First-principles data

formula	symmetry	case	functional	remark	result
Ti3N4	C2/m	-	PBEsol	doubtful: two programs disagree under PBEsol	enthalpy of formation -1.58 eV per atom
PdIn2	Fm-3m	-	HISS	-	lowest zone-center optical phonon frequency (negative if imaginary) 128.8 cm^-1
Ti3Mo5	Im-3m	-	vdW-DF3-opt1	-	calculated E_gap 0.00 eV
MgRu2Ge2	I4/mmm	-	optB88-vdW	-	calculated E_gap 0.00 eV
Ti3RePd2	P4/mmm	in the Ti3ReNi2 lattice	PBEsol	-	D(E) averaged from about 0.2 eV below to about 0.2 eV above E_F 0.949 states/eV per atom
Zn3SSe2	P31m	-	HSE06	-	enthalpy of formation -0.90 eV per atom
Ba3GaO	Pm-3m	-	r²SCAN	-	average volume per atom 32.0 Å³/atom
Sc4P3Se	I4/mmm	-	SevenNet-0 (machine-learned potential)	-	C44 34.42 GPa; VRH Poisson's ratio 0.271; isotropic aggregate V_P 6.309 km/s; shear sound speed (polycrystalline) 3.536 km/s; θ_D from the mean sound velocity 436.8 K
Ru2Pd4NiPtGe4	I-42m	-	vdW-DF3-opt1	-	average volume per atom 14.9 Å³/atom
Cd2CuInS4	I-42m	-	HLE16	-	CBM effective mass 0.25 mₑ
IrAlCu6	P4/mmm	-	r²SCAN	-	ab-plane electron-phonon resistivity at room temperature 6.960 μΩ-cm; ρ_ph(300 K) along c 8.751 μΩ-cm; e-ph coupling constant 0.151; electron MFP at room temperature 20.58 nm
Hf2Se3Te	Cm	pressurized to 4 GPa	r2SCAN-L	-	D(E) averaged from about 0.2 eV below to about 0.2 eV above E_F 0.068 states/eV per atom
Mg5Se2Te3	R3m	-	MACE-MPA-0+D3(BJ) (machine-learned potential)	-	incompressibility 48 GPa
Na2AsPS4	P1	under uniaxial strain of -1% in the [001] direction	TASK	-	calculated E_gap 2.15 eV
hexagonal MoP	-	(11-20) plane strained biaxially by +2%, remaining dimensions unchanged	PET-OMat-S (machine-learned potential)	-	strain energy 19.86 meV atom⁻¹; mean in-plane stress (negative in compression) 10.36 GPa
MoIr2CuAl4	P4mm	-	LDA	-	calculated E_gap 0.00 eV
NiPt	R-3m	in the RuPt lattice	SevenNet-l3i5 (machine-learned potential)	-	lowest zone-center optical phonon frequency (negative if imaginary) 39.36 cm^-1
CdZn4Se2Te3	R3m	-	PBEsol	-	lowest zone-center optical phonon frequency (negative if imaginary) 25.13 cm^-1
BaYB2O6	R-3	-	r²SCAN	-	lowest zone-center optical phonon frequency (negative if imaginary) 31.52 cm^-1
ScNi2Si2	I4/mmm	-	SevenNet-l3i5 (machine-learned potential)	-	average volume per atom 13.9 Å³/atom
YVOSe2	C2/m	pressurized to 10 GPa	PBEsol	-	average volume per atom 15.8 Å³/atom
Ag2SnSb	R-3m	-	LDA	-	D(E) averaged from about 0.2 eV below to about 0.2 eV above E_F 0.377 states/eV per atom; mean magnitude of the group velocity on the Fermi surface 10.37 10⁵ m/s
MgYPdAu	F-43m	-	PBEsol	doubtful: two programs disagree under PBEsol	ρ(300 K) 20.2 μΩ-cm
Rb2Na2ZrS3Se	P1	-	LDA	-	calculated smallest valence-to-conduction band gap at the same k-point 2.793 eV